DFT results

Formula  Symmetry  Method  Volume [Å³/atom]
V₂W  No. 194  GGA-PBEsol  13.8
ordered Sn₁.₅Si₀.₅C  No. 1  GGA-PBEsol  19.1
Ba₂CaUO₆  No. 14  SevenNet-l3i5 (machine-learned potential)  16.9
Mg₄PdAg₂Sn  No. 12  GGA-PBEsol  18.3
YLuH2O2S2  Pm  SevenNet-l3i5 (machine-learned potential)  15.3
ordered Mg₀.₅Zn₀.₅O  No. 59  SevenNet-0 (machine-learned potential)  9.9
Hf2SnS6  P-31m  HSE06+D3  23.2
Ba₄Mo₂S₇O  No. 12  PET-MAD-S 1.6 (machine-learned potential)  23.4